Simulation summary

compound, space group, case, functional, remark, result
Ag1 Hg2 In1 Y4, "R3̄m, no. 166", under +1.12% shear between [0001] and [112̄0], optB88-vdW, -, density of electronic states g(E) within roughly 0.2 eV on either side of the Fermi level 1.072 states/eV per atom
Ga1 In1 O3, "R32, no. 155", biaxially strained by -2.25% in the (0001) plane, DFT-PBE, -, out-of-plane strain normal to (0001) 2.046 %
Al2 Au1 Bi2, "C2/c, no. 15", "ε_[001] = -1%, uniaxial", DFT-PBEsol, -, d_max from Al to its first coordination shell 2.594 Å; ⟨ε_⊥⟩ 0.294 %
Al6 Ba1 Eu1 Ru4, "P6/mmm, no. 191", -, DFT-PBEsol, -, theoretical bandgap energy 0.00 eV
Ag1 Mo1, "Pm3̄m, no. 221", -, PET-OMat-S (machine-learned potential), doubtful: the cell is unstable against strain in DFT, c11 63.48 GPa; c12 216.6 GPa; c44 108.9 GPa
Hf3 Nb1 O8, "P4̄m2, no. 115", -, DFT-r2SCAN, -, lattice parameter a 3.558 Å; unit cell dimension c 10.28 Å; density ρ 9.654 g/cc; mean nearest-neighbour distance 2.046 Å; shortest Nb nearest-neighbour distance 2.034 Å; d_max from Nb to its first coordination shell 2.034 Å
O4 Ru1 V1, "Cmmm, no. 65", "(001) in-plane biaxial strain of +3%, no out-of-plane cell relaxation", PET-OMAD-S (machine-learned potential), -, energy difference ΔE with respect to the unstrained lattice 31.45 meV/atom; direction-averaged in-plane stress σ_ip (positive for tension) 15.60 GPa
Ga3 Rb1, "I4̄m2, no. 119", -, DFT-PBE, -, cell volume per atom 26.3 Å3/atom
hexagonal barium zirconium selenide, "P6₃/mmc, no. 194", -, DFT-PBEsol, -, cell volume per atom 28.0 Å3/atom
ordered Ge₀.₂Si₀.₈, "R3̄m, no. 166", under +3.6% shear between [112̄0] and [11̄00], DFT-PBEsol, -, energy difference ΔE with respect to the unstrained lattice 5.279 meV/atom; shear stress component 2.287 GPa
indium monotelluride, -, two-dimensional crystal, PBE0@PBE, -, theoretical bandgap energy 2.55 eV
ordered Ga₀.₅Al₀.₅As, "P3m1, no. 156", -, DFT-r2SCAN, -, ΔH_f -0.54 eV/atom